monoclinic K₂Cu₃Zn(PO₄)₃F (P2₁/m, No. 11) was studied in r²SCAN+U, where its AFM ordering temperature (T_N) equals 7.5 K, its mean-field transition temperature T_MF equals 33 K, its Curie–Weiss temperature equals -30 K, its bandwidth of spin-wave excitations equals 18 meV and its maximum magnon propagation speed equals 5.3 km s⁻¹. trigonal AgCoRuF₆ (silver cobalt ruthenium fluoride) (P3̄1c, No. 163) was studied in r²SCAN+U, where its AFM ordering temperature (T_N) equals 7.1 K, its mean-field transition temperature T_MF equals 17 K, its Curie–Weiss temperature equals 9.9 K, its bandwidth of spin-wave excitations equals 12 meV, its maximum magnon propagation speed equals 0.14 km s⁻¹ and its lowest magnon propagation speed equals 0.04 km s⁻¹. Ti2IrAu2 (Cmmm) was studied in r2SCAN, where its AFM ordering temperature (T_N) equals 205 K, its mean-field transition temperature T_MF equals 311 K, its Curie–Weiss temperature equals 193 K, its bandwidth of spin-wave excitations equals 513 meV and its maximum magnon propagation speed equals 33 km s⁻¹. Within r2SCAN, orthorhombic Y₂MnC₂ (yttrium manganese carbide) (Pnma, No. 62) (remark: With all its spins parallel, the crystal lies 31 meV per spin above this order in r2SCAN, which is far less than in the model. So its spins don't follow the model, and none of these values can be relied on) is found to have an AFM ordering temperature (T_N) of 237 K, a mean-field transition temperature T_MF of 559 K, a Curie–Weiss temperature of -613 K, a bandwidth of spin-wave excitations of 301 meV, a maximum magnon propagation speed of 98 km s⁻¹ and a lowest magnon propagation speed of 36 km s⁻¹.